With HSE06-D3//r2SCAN+rVV10, we obtain for adsorption structure of CH4 on bare, non-hydroxylated β-Si3N4(0001) (coverage 0.67 per nm², reacted: split into CH3 (on Si) and H (on N), 1 C-H bond opened) (remark: not checked against measurements; the surface is metastable, as it has a lower form; other products may be lower) a reactive adsorption energy from the gas (negative if exothermic) of -1.95 eV. With RPBE//r2SCAN+rVV10, we obtain for the reaction Ga* + 3 CF3COOH(g) → Ga vacancy holding 3 H + Ga(CF3COO)3(g) at a top Ga atom (originally bonded to 3 O) on bare beta-Ga2O3(010) (1.37 nm^2 surface supercell) (remark: r2SCAN+rVV10 missed its lab check on which materials etch; the surface is metastable, as it has a lower form) an overall reaction energy per atom removed of -2.81 eV.